DFT results

When Gd on B's site in Al7BN8 (Cm) (an ordered alloy) is calculated with r²SCAN with HSE06 band edges (remark: the carriers may be the host's own; a further charge may be stable), the lowest stable charge state is 0.00 e. When an O atom (neighbours Ga at 1.87 Å (which has 4 O), Ga at 1.87 Å (4 O), Zn at 1.92 Å (4 O); 3.9 Å from the defect) at an O vacancy (charge 0; the missing O was bonded to 3 Ga; nearest metals Ga at 1.4 Å, Ga at 2.2 Å, Ga at 2.8 Å, Zn at 3.3 Å and Ga at 3.3 Å) in a-Ga-Zn-O (cation ratio Ga:Zn = 2:1) (spectrum broadened by 1 eV, photon energies calibrated using the experimental ZnO peak) is calculated with r²SCAN with half a core hole (remark: such values missed their lab check; a learned potential made the glass), the onset energy of the oxygen K-edge NEXAFS spectrum at the 0.25 Mb level is 532.62 eV, the centre of gravity of the oxygen K-edge X-ray absorption spectrum over 528–548 eV is 539.28 eV, the energy position of peak 1 of 5 in the O K-edge X-ray absorption near-edge structure is 535.3 eV, the absorption peak position E_peak at the O K edge (peak 2 of 5) is 537.4 eV, the energy of the 3rd of 5 absorption maxima at the oxygen K edge is 540.4 eV and the 4th peak energy in O K-XANES (of 5 peaks) is 542.0 eV. We ran transition-state theory with Eckart tunneling on ωB97M-V//ωB97X-D3(BJ) on the homogeneous gas-phase protolytic reaction between GeH(OCH₃)₃ and CH₃OH producing Ge(OCH₃)₄ and H₂ (remark: this method missed its lab check on rates) and found that its log10 of the bimolecular rate constant in cm³/(molecule·s) at 100 °C (high-pressure limit) is -33.4, its log10 of the bimolecular rate constant in cm³/(molecule·s) at 200 °C (high-pressure limit) is -29.6, its log10 of the bimolecular rate constant in cm³/(molecule·s) at 300 °C (high-pressure limit) is -27.1 and its log10 of the bimolecular rate constant in cm³/(molecule·s) at 400 °C (high-pressure limit) is -25.2. We ran rev-vdW-DF2 on the reaction Ir(CH2CHCH2)(CH2CCH2)* → Ir(CH2CHCH2)* + CH2CCH2* on Si-terminated IrSi(011) (axes b < a < c) precovered with 15.3 Si per nm² (simulation cell of 1.57 nm² in the surface plane) (remark: this method missed its lab check on clean surfaces' barriers; the surface itself rearranges; the saddle has no imaginary mode on a rigid slab; the layer is metastable; the saddle is mainly another motion than the bond's breaking) and found that its activation energy from the adsorbed reactant is 1.04 eV. When the Mg–O complex (Mg(Si)–O(C)) in 4H-carborundum (4H polytype, charge -1, spin 1/2, on the hexagonal site of C and the quasi-cubic site of Si, about Cs symmetry, nucleus: Si with 4 C at 1.89 to 1.90 Å, 2.7 Å from the atom with the most spin) is calculated with PBEsol on HSE06 geometries, the spin density integrated over the atom's Voronoi cell is 0.055 electrons. When the cleavage of the Ga–As bond by HF in water for the Ga(OH)₂(H₂O)-AsH₂ cluster model of GaAs (+1 explicit H₂O, etchant 1 mol/L, metal coordinates the incoming group first) is calculated with ωB97M-V/SMD//B3LYP-D4 (remark: this method missed its lab check; includes the metal's uptake of water; the metal may hold too few waters), the electronic complexation energy (reactant complex minus separated reactants) is -51.8 kJ/mol, the ΔE_elec of TS1 (Ga–F formation, 2 H transfers) vs. separated reactants is -17.4 kJ/mol, the electronic energy of intermediate I1 (bond retained, non-aqua ligand newly attached to the metal) measured from the separated-reactant limit is -78.0 kJ/mol, the relative electronic energy of TS2 (3 H transfers, separated reactants as zero) is 9.7 kJ/mol, the electronic energy of IM2 (uncleaved, with a new non-water group attached to the metal) relative to the sum of the isolated reactant energies is -41.0 kJ/mol and the ΔE(TS3, Ga–As cleavage) relative to isolated reactants is -46.7 kJ/mol. We ran HSE06-D3(BJ)//r²SCAN+rVV10 on the reaction O-H* + AsCl3 → O-AsCl2* + HCl (first ligand exchange) on α-cristobalite SiO₂(101) surface with 4.9 single silanol groups/nm² (periodic cell with a 1.63 nm² cross section) and found that its lowest unoccupied orbital energy of the slab on the vacuum scale after the step, once any gaseous product has left is -2.18 eV. We ran r2SCAN on cleavage through a sheet of Ni on Co sites in the (111) plane of CoSi₂ (cobalt disilicide) (#225) (fluorite structure, Ni sheet at 2.05 nm⁻², i.e. 1/4 per planar primitive cell, no net charge, cut through the 1.53 Å interlayer gap, Si outermost on both fracture faces, Ni present before cleaving) and found that its partial charge on nickel from Bader analysis is -1.20 e, its d_min(Ni-Si) is 2.325 angstrom and its expansion perpendicular to the sheet is -0.02 angstrom. We ran r2SCAN on an In atom (with a share of the trapped electrons; neighbours O at 2.13, 2.19 and 2.28 Å; nearest metal Ga at 3.42 Å; 2.4 Å from the defect) at interstitial H (charge -1; as a hydroxyl; nearest metals In at 2.4 Å, Ga at 2.4 Å, Ga at 2.5 Å, Ga at 2.8 Å and Ga at 3.1 Å) in a-In-Ga-O (cation ratio In:Ga = 1:1) (remark: not checked against measurements; a learned potential made the glass; it may ionize in a larger cell; metals trap two of the electrons, and in HSE06 such forms are almost never as stable as charge +1; without the cell's charged background, about 0.2 eV higher per unit of positive charge; with the core hole its sign may differ) and found that its initial-state In 1s core-level shift (CLS) from the mean In binding energy in the defect-free film is -0.19 eV and its defect-induced initial-state shift in the In 1s binding energy of the same atom is -0.93 eV. When a Rh-on-W substitution in 2H-tungsten disulphide is calculated with HSE06 (remark: less sure for a partly filled d or f shell; a charge may not be stable; a lower state may be missing), the (−1/−2) double acceptor level below the conduction band is 0.06 eV. We ran r2SCAN on an In atom (bonded to 6 O at 2.04 to 2.25 Å) in a-In-Ga-O (cation ratio In:Ga = 2:1) (undefected host, quenched structure no. 5) (remark: such values missed their lab check, which had only other elements; a learned potential made the glass) and found that its ¹¹⁵In quadrupole coupling C_Q (eQV_zz/h) is 200 MHz and its electric field gradient asymmetry parameter is 0.88. We ran r²SCAN on HSE06 geometries on the B–In complex (B(Ga)–In(Ga)) in hexagonal gallium(III) nitride (charge +1, spin 1/2, about C1 symmetry, nucleus: N with 4 Ga at 1.95 Å, 2.97 Å from the atom with the most spin) (remark: in a test radical the isotropic part was over 25% off the all-electron value) and found that its isotropic hyperfine parameter A_iso of ¹⁴N is 5.30 MHz and its axial part b of the ¹⁴N hyperfine interaction (A∥ = a_iso + 2b) is 2.92 MHz.